Calculated properties

r2SCAN+rVV10 gives Cs3BP2 [C2/c] a mass density of 3.62 g cm⁻³, a decomposition energy ΔEd (compound minus competing phases) of -128 meV/atom and a cohesive energy of 3.21 eV/atom. Experiment gives Cs3BP2 (phase not stated) a density of 3.548 g/cm³ (single crystal, calculated from X-ray cell).
r2SCAN+rVV10 gives Pb3InS3I [P3m1] a mass density of 6.78 g cm⁻³, a decomposition energy ΔEd (compound minus competing phases) of 51 meV/atom and a cohesive energy of 3.43 eV/atom.
GGA-PBEsol gives Zr6WSb2 [P-62m] a mass density of 8.40 g cm⁻³ and a density of states at the Fermi level of 0.65 per eV per atom.
r2SCAN meta-GGA predicts that K2UO4 [I4/mmm] has a mass density of 5.08 g cm⁻³, a decomposition energy ΔEd (compound minus competing phases) of -65 meV/atom and a cohesive energy of 5.50 eV/atom.